First-principles data

PBEsol on r²SCAN+rVV10 geometries predicts that a shorted metal-ferroelectric-metal structure of Pca2_1 ZrO2(001) with Ti(0001) as top and bottom electrodes (film thickness: 8 cation planes, electrodes: hcp Ti strained to the film, interfaces: abrupt, single domain, P reference: cubic fluorite) (remark: the same calculation in HSE06 missed its lab check; the film became distorted at an interface) has a Φn (P pointing away from the interface) of 0.56 eV, a conduction-band offset from the electrode Fermi level (P toward the interface) of 0.51 eV, a hole barrier Φh at the interface with negative bound polarization charge of 3.27 eV and a p-type SBH (polarization into the interface) of 3.32 eV.